Computed values

| compound | space group | case | functional | result |
|---|---|---|---|---|
| Cd2Zn3SSe4 | C2 | (100) surface, 13.7 Å film | r²SCAN+D4 | electron affinity 4.43 eV |
| Ge2Pt3Si2 | P-1 | In_Ge center, site fraction 1/10 | HSE06 hybrid DFT | substitution energy E_sub 0.39 eV |
| Cd3Hg3Zn2Se8 | Cmm2 | neutral Zn vacancy (site 1 of 2), 32-atom cell, from the pure elements | DFT (PBEsol) | formation enthalpy 2.85 eV |
| InLa3Sn3 | C2/m | - | DFT (PBEsol) | mean density of states in a window of roughly ±0.4 eV centred on E_F 0.713 states/eV per atom; VRH shear modulus G 29.60 GPa; Young's modulus E in the Hill approximation 76.42 GPa; isotropic Poisson ratio (VRH) 0.291; longitudinal wave speed c_L in a polycrystal 3.750 km s⁻¹; polycrystalline transverse sound velocity 2.037 km s⁻¹ |